Simulation summary

bare Ta(110), reaction MoF6 → MoF4* + F* + F*, 1.23 nm² cell, gas at 10 Pa by transition-state theory on optB88-vdW//r²SCAN+rVV10 (remark: r2SCAN+rVV10 missed its lab check on sticking probabilities; an upper limit; no saddle was found) => log10 of the fraction of impinging molecules that react at 250 °C 0.0
amorphous Si3N4 with 4.3 NH2 and 4.3 NH per nm², reaction [C5H7O2]* + Ru(C6H6)(chd) → [C5H7O2]Ru(C6H6)* + chd (Ru(C6H6)(chd) = (benzene)(1,3-cyclohexadiene)ruthenium) at a full inhibitor layer of acetylacetone (enol) (bound by Hacac + NH2* → C5H7O2* + NH3; 3.4 per nm²), 1.16 nm² cell, gas at 10 Pa by transition-state theory on rev-vdW-DF2//r²SCAN+rVV10 (remark: not checked against measurements; from a constrained structure, not a true saddle; its edge-sharing tetrahedra may be unusually reactive; one patch of a glass that a learned potential made; the products lie above the transition state; the slab has a lower form; with estimated vibrations) => log10 of the fraction of impinging molecules that react at 250 °C -26.9
TiN (100), bare, reaction Ru(EtCp)2 → C14H17Ru* + H* (by C-H scission, on the surface's metal atoms; Ru(EtCp)2 = bis(ethylcyclopentadienyl)ruthenium) at a full inhibitor layer of diethyl sulfide (bound by Et2S → C2H5S* + C2H5*; 2.2 per nm²), less one molecule per cell,, 1.78 nm² cell, gas at 10 Pa by transition-state theory on r²SCAN+rVV10 (remark: not checked against measurements; no saddle was found; the inhibitors move aside, over an unknown barrier; the products lie above the transition state; with estimated vibrations) => log10 of the fraction of impinging molecules that react at 250 °C -4.3
bare W(110), reaction Mo(cht)(CO)3 → C10H7MoO3* + H* (by C-H scission; Mo(cht)(CO)3 = tricarbonyl(cycloheptatriene)molybdenum) at a full inhibitor layer of butanethiol (bound by BuSH → C4H9S* + ½ H2; 6.1 per nm²), 1.48 nm² cell, gas at 10 Pa by transition-state theory on r²SCAN+rVV10 (remark: not checked against measurements; from a constrained structure, not a true saddle; the inhibitors move aside, over an unknown barrier; with estimated vibrations) => log10 of the fraction of impinging molecules that react at 250 °C -70.8
amorphous Al2O3 with 7.2 OH per nm², reaction [C6H5FN]* + MoCl5 → Cl* + [C6H5FN]MoCl4 at a full inhibitor layer of FC6H4NH2 (bound by FC6H4NH2 + OH* → C6H5NF* + H2O; 3.6 per nm²), 1.11 nm² cell, gas at 10 Pa by transition-state theory on HSE06-D3(BJ)//r²SCAN+rVV10 (remark: not checked against measurements; from a constrained structure, not a true saddle; one patch of a glass that a learned potential made; the constraint may raise the top; the slab has a lower form; with estimated vibrations) => log10 of the fraction of impinging molecules that react at 400 °C -10.9
bare (0001) face of ruthenium, reaction [C6H15O3Si]* + Ru(PhEt)(Et-chd) → [C6H15O3Si]Ru(PhEt)* + Et-chd (Ru(PhEt)(Et-chd) = (1-ethyl-1,4-cyclohexadiene)(ethylbenzene)ruthenium) at a full inhibitor layer of trimethoxy(propyl)silane (bound by Si(nPr)(OMe)3 → SiC6H15O3* + ½ H2; 1.9 per nm²), 1.57 nm² cell, gas at 10 Pa by transition-state theory on r²SCAN+rVV10 (remark: not checked against measurements; from a constrained structure, not a true saddle; the products lie above the transition state; with estimated vibrations) => log10 of the fraction of impinging molecules that react at 250 °C -20.5
bare (110) face of molybdenum, reaction MoCl5 → MoCl4* + Cl* at a full inhibitor layer of pinacolborane (bound by HBpin → BC6H12O2* + ½ H2; 2.6 per nm²), less one molecule per cell,, 1.54 nm² cell, gas at 10 Pa by transition-state theory on rev-vdW-DF2//r²SCAN+rVV10 (remark: not checked against measurements; an upper limit; with estimated vibrations) => log10 of the fraction of impinging molecules that react at 400 °C 0.0
amorphous SiO2 with 4.1 OH per nm², reaction [C8H17O3P]H* + MoCl5 → [C8H17O3P]MoCl4* + HCl at a full inhibitor layer of octylphosphonic acid (bound by OctPO3H2 + OH* → PC8H18O3* + H2O; 4.1 per nm²), 1.45 nm² cell, gas at 10 Pa by transition-state theory on HSE06-D3(BJ)//r²SCAN+rVV10 (remark: not checked against measurements; a higher saddle may lie on the way; no saddle was found; one patch of a glass that a learned potential made; the products lie above the transition state; the slab has a lower form; with estimated vibrations) => log10 of the fraction of impinging molecules that react at 400 °C -11.0
clean amorphous HfO2, reaction MoF6 → MoF5* + F*, 1.19 nm² cell, gas at 10 Pa by transition-state theory on r²SCAN+rVV10 (remark: this method missed its lab check on sticking probabilities; a higher saddle may lie on the way; a lower, reacted state exists; an upper limit; no saddle was found; one patch of a glass that a learned potential made) => log10 of the fraction of impinging molecules that react at 250 °C 0.0
bare C54-TiSi2(001), reaction Hf(MeCp)2Me2 → C14H19Hf* + H* (by C-H scission; Hf(MeCp)2Me2 = dimethylbis(methylcyclopentadienyl)hafnium), 1.57 nm² cell, gas at 10 Pa by transition-state theory on optB88-vdW//r²SCAN+rVV10 (remark: r2SCAN+rVV10 missed its lab check on sticking probabilities; the slab has a lower form) => log10 of the fraction of impinging molecules that react at 250 °C 0.0
NiAl (110), bare, reaction [C6H6N]* + HfCl4 → Cl* + [C6H6N]HfCl3 at a full inhibitor layer of aniline (bound by aniline → C6H6N* + ½ H2; 4.3 per nm²), less one molecule per cell,, 0.92 nm² cell, gas at 10 Pa by transition-state theory on optB88-vdW//r²SCAN+rVV10 (remark: not checked against measurements; from a constrained structure, not a true saddle; with estimated vibrations) => log10 of the fraction of impinging molecules that react at 250 °C -1.9
OH-terminated a-MoO3 (4.1 OH/nm²) as a model for molybdenum native oxide, reaction O-H* + Ru(EtCp)(dmpd) → O-Ru(EtCp)* + Hdmpd (Ru(EtCp)(dmpd) = (2,4-dimethylpentadienyl)(ethylcyclopentadienyl)ruthenium), 1.46 nm² cell, gas at 10 Pa by transition-state theory on HSE06-D3(BJ)//r²SCAN+rVV10 (remark: r2SCAN+rVV10 missed its lab check on sticking probabilities; an upper limit; from a constrained structure, not a true saddle; one patch of a glass that a learned potential made; with estimated vibrations) => log10 of the fraction of impinging molecules that react at 250 °C -6.0
Cu2O(100) with 5.6 bridging OH per nm² (a model of copper's native oxide), carrying the product of Ru(cymene)(chd) → C16H21Ru* + H* (by C-H scission, and then H2O leaves to the gas, taking the surface's OH with it), reaction Ru(cymene)(C6H7)* + H2 → Ru(C6H7)(H2)* + cymene (with the co-reactant's H-H bond parted), 1.43 nm² cell, gas at 10 Pa by transition-state theory on HSE06-D3(BJ)//r²SCAN+rVV10 (remark: not checked against measurements; a lower path may exist; from a constrained structure, not a true saddle; the precursor's own reaction is doubtful; with estimated vibrations) => log10 of the fraction of impinging molecules that react at 250 °C -17.1
bare (0001) face of cobalt, reaction [C3H9O3Si]* + MoCl5 → Cl* + [C3H9O3Si]MoCl4* at a full inhibitor layer of trimethoxy(propyl)silane (bound by Si(nPr)(OMe)3 → SiC6H15O3* + ½ H2; 1.4 per nm²), less one molecule per cell,, 1.47 nm² cell, gas at 10 Pa by transition-state theory on optB88-vdW//r²SCAN+rVV10 (remark: not checked against measurements; a higher saddle may lie on the way; an upper limit; with estimated vibrations) => log10 of the fraction of impinging molecules that react at 400 °C 0.0
bare Cu(111), reaction [C3H7O]* + HfCl4 → Cl* + [C3H7O]HfCl3 at a full inhibitor layer of isopropanol (bound by iPrOH → C3H7O* + ½ H2; 3.4 per nm²), 1.48 nm² cell, gas at 10 Pa by transition-state theory on rev-vdW-DF2//r²SCAN+rVV10 (remark: not checked against measurements; an upper limit; with estimated vibrations) => log10 of the fraction of impinging molecules that react at 250 °C 0.0
uncovered WC(0001) terminated by W, reaction MoCl5 → MoCl4* + Cl* at a full inhibitor layer of (dimethylamino)trimethylsilane (bound by SiMe3(NMe2) → SiC4H12N* + CH3*; 1.1 per nm²), 0.88 nm² cell, gas at 10 Pa by transition-state theory on optB88-vdW//r²SCAN+rVV10 (remark: not checked against measurements; an upper limit; with estimated vibrations) => log10 of the fraction of impinging molecules that react at 400 °C 0.0
clean NiSi(010) (Pnma setting, b the shortest axis), reaction [C4H9S]* + MoO2Cl2 → Cl* + [C4H9S]MoO2Cl at a full inhibitor layer of butanethiol (bound by BuSH → C4H9S* + H*; 4.4 per nm²), less one molecule per cell,, 1.13 nm² cell, gas at 10 Pa by transition-state theory on r²SCAN+rVV10 (remark: not checked against measurements; the reference layer relaxed to a lower form; the slab has a lower form; with estimated vibrations) => log10 of the fraction of impinging molecules that react at 400 °C -0.8
bare (111) face of platinum, reaction C4H7O* + H2 → butanal + H* at a full inhibitor layer of butanal (bound by butanal → C4H7O* + ½ H2; 5.4 per nm²), 1.67 nm² cell, gas at 10 Pa by transition-state theory on optB88-vdW//r²SCAN+rVV10 (remark: r2SCAN+rVV10 missed its lab check on layers' densities and losses; a barrierless path may exist; a higher saddle may lie on the way; an unconfirmed saddle) => log10 of the fraction of impinging molecules that react at 250 °C -9.4
native oxide of Co metal (wurtzite CoO(0001) model, 5.7 bridging OH groups per nm²), reaction Mo(C6H6)2 → Mo(C6H6)* + C6H6, 1.40 nm² cell, gas at 10 Pa by transition-state theory on rev-vdW-DF2//r²SCAN+rVV10 (remark: this method missed its lab check on sticking probabilities; a lower path may exist; a structure isn't fully relaxed; this method nearly closes the oxide's gap) => log10 of the fraction of impinging molecules that react at 250 °C -6.3
hydroxyl-covered hexagonal La2O3(0001) (OH coverage 10.0 nm⁻²), reaction [C6H6N]* + MoCl5 → Cl* + [C6H6N]MoCl4 at a full inhibitor layer of aniline (bound by aniline + OH* → C6H6N* + H2O; 3.3 per nm²), 1.20 nm² cell, gas at 10 Pa by transition-state theory on r²SCAN+rVV10 (remark: not checked against measurements; from a constrained structure, not a true saddle; the constraint may raise the top; the slab has a lower form; the surface has many forms, and lower ones may exist; with estimated vibrations) => log10 of the fraction of impinging molecules that react at 400 °C -0.9
disordered RuO2 on Ru(0001) with an OH density of 3.8 nm⁻² (ruthenium native-oxide model), reaction O-H* + Hf(NMe2)4 → O-Hf(NMe2)3* + HNMe2 (Hf(NMe2)4 = tetrakis(dimethylamido)hafnium) at a full inhibitor layer of bis(dimethylamino)dimethylsilane (bound by SiMe2(NMe2)2 + H* → SiC4H12N* + C2H7N; 1.9 per nm²), less one molecule per cell,, 1.57 nm² cell, gas at 10 Pa by transition-state theory on optB88-vdW//r²SCAN+rVV10 (remark: not checked against measurements; from a constrained structure, not a true saddle; its electronic state is in doubt; one patch of a glass that a learned potential made; the products lie above the transition state; with estimated vibrations) => log10 of the fraction of impinging molecules that react at 250 °C 0.0